At the PBEsol ΔSCF on r2SCAN geometries level, a Mo atom (bonded to 1 F at 2.14 Å and 9 Mo at 2.64 to 3.15 Å; bonded to the added F; in the electrode's outer plane) at interstitial F (1.7 Å into the amorphous SiO2 from the electrode's outer plane) in a stack of amorphous SiO2 capacitor with Mo(110) electrodes and 1.8 excess O atoms per nm² (remark: atoms' shifts narrowly missed their lab check; one small model of the interface; the stack has a lower, rebuilt form) shows a Fermi-level-referenced Mo 3d5/2 binding energy (calibrated with one measured line) of 228.11 eV, a ΔBE of Mo 3d (reference: mean line inside the electrode, defect absent) of -0.02 eV, an initial-state part of ΔEB(Mo 3d) w.r.t. the mean EB of interior electrode sites with the defect absent of 0.15 eV and a final-state (FS) part of the molybdenum 3d photoemission shift from the average line inside the electrode before the defect is introduced of -0.17 eV.

According to HSE06-D3(BJ)//r2SCAN+rVV10, the reaction Pd* + 2 Cl* + 2 PMe3(g) → Pd vacancy + PdCl2(PMe3)2(g) at a top Pd atom (originally bonded to 4 Cl) on α-PdCl2(110) (1.55 nm² cell) (remark: not checked against measurements) has a net reaction energy per atom removed of 0.44 eV.

At the r2SCAN-D4/SMD//B3LYP-D4 level, the aqueous cleavage of the Ti-O bond of Ti(OH)3-OTi(OH)3 (a cluster model of TiO2) by F⁻ (6 further explicit waters, etchant at 1 mol/L, a path on which the metal first binds the new group) (remark: this method missed its lab check; the change with temperature is unreliable; the metal has fewer neighbors than in many solids, so may react far more easily than its film; the metal may hold too few waters; ωB97M-V's barriers on metals are below measured ones; forms with a further bridge, which can be much lower, were left out) shows a decadic logarithm of the Eyring–Polanyi rate per bond in s⁻¹ at 80 °C with etchant at 1 mol dm⁻³ of 6.4.

At the PBEsol ΔSCF on r2SCAN geometries level, a Ge_Zr-Ge_Zr pair in monoclinic zirconium dioxide in P21/c (charge 0, atom: Ge with 6 O at 1.87 to 2.28 Å, part of the defect) (remark: such values missed their lab check) shows a Ge 2p BE shift referenced to the germanium-on-zirconium defect with charge 0 of -0.09 eV.

According to harmonic transition-state theory on rev-vdW-DF2, decomposition of SiH3N(CH3)2* to N(CH3)2* + SiH3* on C54-structured TiSi2(111) with Si termination and a precoverage of 8.8 CH3/nm² (supercell area of 1.36 nm²) (remark: this method missed its lab check on clean surfaces' barriers; the barrier may be far too high, as the path may not begin at the reactant's lowest pose; the surface itself rearranges; the layer rearranges into a higher form than its reference, and a lower one may exist; may include a further rebuilding of the surface; the barrier may be far too high, as the top wasn't joined to the reactant; no saddle, as the path falls straight to the products; may be too fast, as any rise to the separated fragments isn't counted) has a log10 of the probability of reaction per impinging gas molecule at 300 °C, provided the layer does not block it of -23.1.

At the PBEsol + Landauer transport level, Mn in bcc Mo (at the Σ13 (431)[-111] STGB) (sitting substitutionally on Mo positions, solute excess counted as 3.95 solute atoms per nm²) (remark: the same calculation in r2SCAN missed its lab check on pure metals' clean boundaries; what a magnetic solute adds depends strongly on the functional; the functionals differ on the solute's moment; may not be converged) shows a specific resistance for spin-up electrons of 1.70 fΩ m² and a RA of the spin-down channel alone of 1.61 fΩ m².

At the PBEsol on rescaled r2SCAN geometries level, a free-standing 0.51 nm thick (10-10) film of Ti in P63/mmc (4 atomic layers, both faces Ti-terminated and cut 0.85 Å above the next layer) (remark: a lower magnetic state may have been missed; functionals differ widely on its moments) shows a density of states at the Fermi level of 1.92 states/(eV atom).

At the HSE06 on r2SCAN geometries level, an O atom (bonded to 1 In, 1 Ga and 1 Zn; 3.92 Å from the defect) at an O vacancy with one H 3.9 Å away (charge -1; as H on metal; the missing O was bonded to 1 In and 2 Ga; the metals nearest to the vacant site are In at 1.4 Å, Ga at 1.7 Å, Zn at 2.2 Å, Ga at 2.8 Å and Zn at 3.6 Å) in amorphous multicomponent oxide with In, Ga and Zn cations in a mole ratio of 1:2:1 (remark: such values missed their lab check; a learned potential made the glass; metals trap two of the electrons, and in HSE06 such forms are almost never as stable as charge +1; the sign means little, as η is near 1) shows a ¹⁷O quadrupole coupling constant (C_Q) of -3.38 MHz.

According to RPBE on r2SCAN+rVV10 geometries, a short-circuited capacitor of tetragonal P4mm PbZr0.5Ti0.5O3(001) with TiN(001) electrodes (16 cation planes thick, ending in (Zr,Ti)O2 below and PbO above, ordered alloy, rock-salt TiN strained to fit the film, abrupt single-domain model, polarized toward the top interface) (remark: not checked against measurements; the electrode is strained by up to 5.5%; sensitive to spin; a band edge may be pinned at the Fermi level) has an out-of-plane electric field Ez inside the film (negative if antiparallel to P) of -0.1 MV/cm.

According to r2SCAN meta-GGA, a Zn atom (bonded to 5 O; 3.62 Å from the defect) at interstitial H (charge +1; as a hydroxyl; nearest metals Ga at 2.5 Å, Ga at 2.6 Å, Ga at 2.7 Å, Zn at 2.9 Å and Ga at 2.9 Å) in amorphous GaZnO_x (Ga/Zn = 2/1) (remark: such values missed their lab check; a learned potential made the glass; includes a lasting rearrangement of the glass; the sign means little, as η is near 1) has a ⁶⁷Zn quadrupole coupling constant (C_Q) of -25.2 MHz and an asymmetry ηQ of the quadrupole coupling tensor of 0.99.

According to HSE06+D3(BJ)//r2SCAN+rVV10, a 4-atom Rh cluster on α-cristobalite SiO2(101) with 4.9 NH2 per nm² (unreacted with the surface) (remark: the same calculation in r2SCAN+rVV10 missed its lab check; may include a change of the surface itself; rests on an intact structure that is metastable against reacting with the surface; the program warned about an electronic state; the surface is metastable, as it has a lower form; the flat form isn't level) has an E(heaped or upright) − E(flat-lying) of -0.57 eV.

At the PBEsol on r2SCAN geometries level, Y diffusing by the vacancy mechanism in palladium silicide (Pd2Si) in P-62m (occupying the Pd lattice site, associated with a missing Pd atom) (remark: not checked against measurements) shows a vacancy–solute binding energy, positive for attraction of 0.18 eV.

At the RPBE on r2SCAN geometries level, Ag diffusing by the vacancy mechanism in niobium mononitride (NbN) in P-6m2 (occupying the Nb lattice site, associated with a missing Nb atom) (remark: not checked against measurements) shows a vacancy–solute binding energy, positive for attraction of 0.44 eV.

According to PBE0-D3(BJ)//ωB97X-D3(BJ), the reactant complex of the gas-phase ligand exchange IrHF5 + AlH3 → IrH2F4 + AlH2F (quartet) (remark: not checked against measurements; strong spin-orbit coupling is left out) has a ΔH_298 with respect to the isolated reactants of -281.4 kJ mol⁻¹.

According to r2SCAN molecular dynamics, the recoil ejection of HfCl3 from the surface of amorphous HfO2 with 6.7 OH per nm², then modified (added HCl: 5.0 per nm²) (HfCl3 (bridging ligands included) given a 8.154 eV kick normal to and out of the surface, 4 Hf-O and 1 Cl-Hf bonds to the surface, Hf lying 1.85 Å below the top atom, 1.19 nm² lateral cell, 0 K, one MD run, desorbing fragment = kicked atoms with retained ligands, minus any fragments that broke loose) (remark: may be off, as the trajectory didn't conserve energy well; a learned potential made the glass) has a m_sph of the departing fragment at t = 360.56 fs of 0.00 μ_B and a m_sph of the departing fragment at t = 455.29 fs of 0.00 μ_B.

According to harmonic transition-state theory on rev-vdW-DF2, the reaction CH3OH* → CH2OH* + H* on Ru(10-15) precovered with 2.2 TMM per nm² (1.35 nm² cell, tmm: trimethylenemethane) (remark: this method missed its lab check on clean surfaces' barriers; the layer has a lower arrangement that the search missed; the barrier may be far too high, as the path may not begin at the reactant's lowest pose; counts from the reactant's rearranged layer; the top may be too high, as its layer is in a higher form than the reactant's; the search may have missed a lower arrangement of the layer; any barrier to entering the layer is left out) has a log10 of the probability of reaction per impinging gas molecule at 300 °C, provided the layer does not block it of -2.0.

At the r2SCAN+rVV10 level, the reaction Ga* + 3 HCl(g) + PEt3(g) → Ga vacancy holding 3 H + GaCl3(PEt3)(g) at a top Ga atom (originally bonded to 3 O) on bare β-Ga2O3(010) (1.37 nm² cell) (remark: not checked against measurements; the surface is metastable, as it has a lower form) shows a net reaction energy per atom removed of -5.74 eV.

At the r2SCAN meta-GGA level, SiC (polytype 3C, space group F-43m, dopant Tl, C-site dopant occupancy 6.25%, concentration 3.0×10²¹ cm⁻³) (neutral dopants in a periodic supercell, undoped r2SCAN lattice parameters, without SOC) (remark: not checked against measurements; the valence band edge is ill-defined) shows a theoretical mean energy of the 2nd-lowest spin-minority impurity band within the band gap above the VB edge of 1.56 eV, a theoretical E_min − E_VBM of the second-lowest minority-spin in-gap impurity band of 1.19 eV, a theoretical E_top − E_VBM of the second-lowest minority-spin impurity band in the gap of 2.09 eV, a filling of the second-lowest minority-spin impurity band in the gap of 83 %, a Tl site projection of the second-lowest impurity band in the minority-spin gap of 31 % and a percentage of the second-lowest-energy minority-spin dopant-induced gap band residing on atoms next to thallium of 25 %.

At the r2SCAN ΔSCF on r2SCAN+rVV10 geometries level, a surface Ni atom (bonded to 5 Si, and to Mg of the adsorbate; 0.1 Å below the adsorbate-free surface's top heavy atom) beside adsorbed MgCp2 (with a ligand detached from its metal) on pristine (010) facet of Pnma NiSi (smallest lattice constant b) (at a coverage of 0.89/nm²) (remark: its lab check passed, but had no case like this; the thin slab distorts; the surface is metastable, as it has a lower form; partly dissociated, with a bond stretched by over 18%; at best metastable, as a reacted form is lower) shows a Ni 2p3/2 BE shift from the substrate signal of -0.57 eV, a Ni 2p3/2 XPS shift due to initial-state effects, measured from the substrate's own peak of -0.59 eV and a relaxation contribution to the Ni 2p3/2 chemical shift with respect to the substrate peak of 0.02 eV.

At the r2SCAN+rVV10 level, hexafluorobutadiene adsorbed on fluorinated anatase TiO2(101), with 5.2 terminal F and 5.2 bridging F per nm² (coverage 0.86 per nm², intact) (remark: the gap nearly closes, so it's sensitive to the cell and method) shows a surface deformation energy of 0.01 eV, an E(adsorbate in adsorbed geometry) − E(relaxed free adsorbate) of 0.01 eV, an adsorbate-surface interaction energy E_int at the adsorbed geometry of -0.47 eV and a ΔEc,nl on adsorption (nonlocal dispersion term) of -0.31 eV.

According to r2SCAN meta-GGA, an In atom (with a share of the trapped electrons; neighbours O at 2.14, 2.29, 2.37 and 2.49 Å; H at 2.03 Å; nearest metal Ga at 2.77 Å; 1.65 Å from the defect) at an O vacancy holding one H (charge -1; as H on metal; the missing O was bonded to 1 In and 2 Ga; nearest metals In at 1.7 Å, Ga at 1.9 Å, Ga at 2.4 Å, In at 3.2 Å and Ga at 3.4 Å) in amorphous InGaO_x (In/Ga = 2/1) (remark: a learned potential made the glass; it may ionize in a larger cell; metals trap two of the electrons, and in HSE06 such forms are almost never as stable as charge +1) has a change in s-orbital occupation in the atomic sphere relative to the same atom in the defect-free structure of 0.13.

According to r2SCAN molecular dynamics, a recoiling P atom in GaP in F-43m (bonded to 4 Ga, 144-atom cell at 0 K, kicked along [0.75 0.4 1], 54° from pointing at a bonded neighbour, on a line that passes 1.3 Å from the P atom 3.6 Å ahead, one trajectory after a recoil of 14.3 eV) has an E_pot(t = 3.59 fs) − E_pot(perfect crystal) of 0.61 eV, an E_pot(t = 6.04 fs) − E_pot(perfect crystal) of 1.47 eV, an E_pot(t = 8.59 fs) − E_pot(perfect crystal) of 2.46 eV, an E_pot(t = 12.6 fs) − E_pot(perfect crystal) of 3.66 eV, an E_pot(t = 18.29 fs) − E_pot(perfect crystal) of 4.57 eV and an E_pot(t = 26.01 fs) − E_pot(perfect crystal) of 6.71 eV.

At the HSE06 hybrid DFT level, O on C's site next to Sn on C's site in C in Fd-3m (charge -1, spin 1/2, about C1 symmetry, nucleus: C with 3 C at 1.48 to 1.54 Å and 1 Sn at 2.22 Å, 2.97 Å from the atom with the most spin) shows a ¹³C hyperfine tensor eigenvalue with the smallest absolute value of 20.7 MHz, an intermediate-magnitude principal value of the ¹³C hyperfine tensor of 21.1 MHz, a principal ¹³C hyperfine coupling constant of largest magnitude of 35.2 MHz and a core-polarization contribution to the ¹³C isotropic hyperfine coupling constant of -4.76 MHz.

At the rev-vdW-DF2 level, the sublimation Al2(C4H11OSi)2(CH2SiMe3)4(s) → Al2(C4H11OSi)2(CH2SiMe3)4(g) (C4H11OSi has SMILES C[Si](C)(C)C[O-], CH2SiMe3 has SMILES C[Si](C)(C)[CH2-]) (hypothetical molecular crystal, P-1, primitive cell containing 2 f.u., structure prototype: the Ga analog) (remark: this method missed its lab check on differences between like compounds) shows a ZPE(gas) − ZPE(crystal) of -4.2 kJ mol⁻¹.

According to HSE06 ΔSCF on r2SCAN+rVV10 geometries, an N atom (bonded to C and W) of intact adsorbed W(NtBu)2(NMe2)2 on a-Al2O3 (7.2 OH/nm²) (at a coverage of 0.45/nm²) (remark: not checked against measurements; one small patch, and a learned potential made the glass; the surface is metastable, as it has a lower form; at best metastable, as a reacted form is lower) has a core-level N 1s binding-energy shift (relative to N bonded to C and W in gaseous W(NtBu)2(NMe2)2) of 0.74 eV.

According to HISS, a substitutional Se on the site of a threefold N with three Ga neighbours, near the interface between HfO2 and GaN(0001) (interface 2 (HfO2 on N-polar GaN(000-1)), 1.2 Å into the GaN) (remark: one site in one model; not checked against measurements) has a passivation reaction energy (negative if exothermic) exchanging atoms with trigonal Se and N2 molecules (Fermi level at mid-gap of GaN) of -0.32 eV.

According to r2SCAN+rVV10//rev-vdW-DF2, the reaction Rh(EtCp)(cod)* → Rh(cyclo[C(CHCH3)CHCHCHCH])(cod)* + H* on Rh(211) precovered with 7.9 NH per nm² (1.78 nm² cell, cod: 1,5-cyclooctadiene) (remark: the same calculation in rev-vdW-DF2 missed its lab check on clean surfaces' barriers; the slab's lower magnetic state isn't used; it binds differently on the clean surface) has a TS energy shift, covered minus clean surface, gas-referenced of 2.95 eV.

According to r2SCAN on r2SCAN+rVV10 geometries, one He atom in amorphous SiO_x (x = 1.5) in a supercell of composition Si44O66 (remark: not checked against measurements; the glass is a bond-switching model) has a ΔE_sol (free gas → lowest-energy site, negative if exothermic, median over 5 cells) of 0.00 eV.

At the transition-state theory with Eckart tunneling on ωB97M-V//ωB97X-D3(BJ) level, the gas-phase protolysis Sc(Me-amd)Cp2 + N2H4 → Sc(Me-amd)(NH2NH)Cp + CpH (Me-amd: N,N'-dimethylacetamidinate) (remark: this method missed its lab check on rates) shows a log₁₀ of the second-order rate constant (cm³ molecule⁻¹ s⁻¹) in the infinite-pressure limit at 100 °C of -28.9, a log₁₀ of the second-order rate constant (cm³ molecule⁻¹ s⁻¹) in the infinite-pressure limit at 200 °C of -26.1, a log₁₀ of the second-order rate constant (cm³ molecule⁻¹ s⁻¹) in the infinite-pressure limit at 300 °C of -24.2 and a log₁₀ of the second-order rate constant (cm³ molecule⁻¹ s⁻¹) in the infinite-pressure limit at 400 °C of -22.8.

According to r2SCAN+rVV10, a parallel bilayer of MgBr2 on HfSe2 with its upper layer shifted 1/6 of the cell's long diagonal from AbC CaB stacking (AbC AbC at 1/3, sites lettered bottom first, anions capitalized, common strained lattice) (remark: not checked against measurements) has an energy difference ΔE from the AbC AbC configuration of 39.18 meV per unit cell, a vertical separation between the closest atomic planes of neighboring layers of 3.597 Å and an electrostatic potential jump from the vacuum below to the vacuum above of 94.7 mV.

At the r2SCAN meta-GGA level, the (101) facet of zirconium trialuminide (ZrAl3) in I4/mmm (D023 structure, 15.6 Å slab, with a stepped cut in a cell of 8.00 × 9.06 Å at 77°, on one of the slab's two faces, for the Al atom 0.49 Å below the outermost atom) shows a q_Bader of -0.30 e and a closest Al–Al separation of 2.547 Å.

According to DFT (PBEsol), a cluster of 6 Re atoms on the bare TiC(100) surface (without surface reaction) (remark: the same calculation in r2SCAN+rVV10 missed its lab check) has an E(heaped or upright) − E(flat-lying) of 1.49 eV.